Simulation summary

r2SCAN+rVV10 gives Rb2MnF5Br (I4mm) a direction-averaged hole mass mh (harmonic mean) of 1.616 m_0 and a largest single-site spin moment (m_max) of 2.623 Bohr magnetons.

DFT-r2SCAN predicts that Br6In2Pb (R3, no. 146) has a direction-averaged hole mass mh (harmonic mean) of 2.537 m_0.

r2SCAN+SOC gives C6InLu3N12 (R3, no. 146) a direction-averaged hole mass mh (harmonic mean) of 1.825 m_0 and an energy of mixing ΔE_mix (reference states: Lu2C3N6 and In2C3N6, both in space group R-3c) of 4.666 meV/atom.

DFT-r2SCAN predicts that AsPdY (F-43m, no. 216) has a direction-averaged hole mass mh (harmonic mean) of 0.113 m_0.

DFT-r2SCAN predicts that PbSnTe3Tl2 (Cm, no. 8) (remark: doubtful) has a direction-averaged hole mass mh (harmonic mean) of 0.180 m_0.

r2SCAN+rVV10 predicts that HgHfO3 (R-3c) has a direction-averaged hole mass mh (harmonic mean) of 3.462 m_0.

HLE16 predicts that BaPb3O4 (I4mm) has a direction-averaged hole mass mh (harmonic mean) of 3.273 m_0.

DFT-PBEsol gives Ca4SSe5Sn2 (C2, no. 5) a direction-averaged hole mass mh (harmonic mean) of 0.252 m_0, an arithmetic mean of the Voigt and Reuss shear moduli of 30.96 GPa, a Young's modulus (Voigt–Reuss–Hill average) of 77.98 GPa, a maximum phonon frequency at Γ (simulation cell) of 223.9 1/cm, an energy of mixing ΔE_mix (reference states: Ca2SnS3 and Ca2SnSe3, both in space group Immm) of 3.959 meV/atom and a ν (Hill average) of 0.260.

TASK predicts that HgSe2Zn (P-4m2, no. 115) has a direction-averaged hole mass mh (harmonic mean) of 0.212 m_0.

r2SCAN+rVV10 gives Be2Li3NaS3Te (Cm, no. 8) a direction-averaged hole mass mh (harmonic mean) of 0.766 m_0.

DFT-PBEsol gives Al5NP3As (Imm2) (remark: doubtful) a direction-averaged hole mass mh (harmonic mean) of 0.339 m_0.

DFT-r2SCAN gives KInSe2 (P-3m1) a direction-averaged hole mass mh (harmonic mean) of 0.609 m_0.

PBEsol+SOC predicts that AgAlS4Si (I-4, no. 82) has a direction-averaged hole mass mh (harmonic mean) of 1.404 m_0.

DFT-r2SCAN predicts that AgCdCuGeSSe3 (P1, no. 1) (remark: doubtful: the gap is so narrow that the bands may be inverted) has a direction-averaged hole mass mh (harmonic mean) of 0.185 m_0.

TASK predicts that PdO2F2 (P-1) has a direction-averaged hole mass mh (harmonic mean) of 3.942 m_0.

LDA+U predicts that ClCoO6Sr (P312, no. 149) has a direction-averaged hole mass mh (harmonic mean) of 2.619 m_0, an arithmetic mean of the Voigt and Reuss shear moduli of 64.91 GPa, a Young's modulus (Voigt–Reuss–Hill average) of 168.1 GPa, an elastic stiffness constant C11 of 282.8 GPa and an elastic stiffness constant C12 of 118.6 GPa.

DFT-PBEsol gives BInLi2S4 (I-4, no. 82) (remark: doubtful) a direction-averaged hole mass mh (harmonic mean) of 0.742 m_0.

DFT-HSE06 predicts that GdGeO (C2/m, no. 12) has a direction-averaged hole mass mh (harmonic mean) of 0.779 m_0 and a largest single-site spin moment (m_max) of 6.942 Bohr magnetons.

DFT-PBEsol gives Al2CaCd2Se6 (P1, no. 1) a direction-averaged hole mass mh (harmonic mean) of 1.227 m_0, an arithmetic mean of the Voigt and Reuss shear moduli of 10.76 GPa, a Young's modulus (Voigt–Reuss–Hill average) of 28.87 GPa, a ν (Hill average) of 0.341 and an isotropic aggregate VP of 3.233 km s⁻¹.

TASK gives AgBiW2O8 (I-4) (remark: doubtful) a direction-averaged hole mass mh (harmonic mean) of 8.101 m_0.

DFT-r2SCAN predicts that Cl5InK2 (C2, no. 5) (remark: doubtful) has a direction-averaged hole mass mh (harmonic mean) of 4.278 m_0.

SOGGA11 gives GaInLi2Se4 (I-4, no. 82) a direction-averaged hole mass mh (harmonic mean) of 0.646 m_0.

DFT-r2SCAN predicts that CdCsMg2O4Rb (Cm, no. 8) (remark: doubtful) has a direction-averaged hole mass mh (harmonic mean) of 2.276 m_0.

PBEsol+D3(BJ) predicts that H4KMgRb (I4mm, no. 107) (remark: doubtful) has a direction-averaged hole mass mh (harmonic mean) of 0.685 m_0.

r2SCAN+rVV10 predicts that CdKLiS2 (I-4m2, no. 119) has a direction-averaged hole mass mh (harmonic mean) of 0.904 m_0.

r2SCAN+rVV10 predicts that As2Co2HfZr (P-4m2, no. 115) has a direction-averaged hole mass mh (harmonic mean) of 1.186 m_0.

DFT (LDA) predicts that Cl3GaRb (C2/m, no. 12) has a direction-averaged hole mass mh (harmonic mean) of 2.481 m_0.

r2SCAN+rVV10 predicts that O9PbTi4 (C2, no. 5) has a direction-averaged hole mass mh (harmonic mean) of 3.028 m_0.

DFT-PBEsol predicts that IrMgScSn (F-43m, no. 216) has a direction-averaged hole mass mh (harmonic mean) of 0.445 m_0, an arithmetic mean of the Voigt and Reuss shear moduli of 38.81 GPa, a Young's modulus (Voigt–Reuss–Hill average) of 105.8 GPa, an elastic stiffness constant C11 of 140.1 GPa and an elastic stiffness constant C12 of 122.8 GPa.

DFT-r2SCAN predicts that AlSe3TeTlZn (P1, no. 1) has a direction-averaged hole mass mh (harmonic mean) of 0.238 m_0.

DFT-PBEsol predicts that Al3Ga3InP4Sb3 (Cm, no. 8) (remark: doubtful: the gap is so narrow that the bands may be inverted) has a direction-averaged hole mass mh (harmonic mean) of 0.299 m_0.

DFT-r2SCAN gives Ca3LiO4Tl (Cm, no. 8) a direction-averaged hole mass mh (harmonic mean) of 1.691 m_0.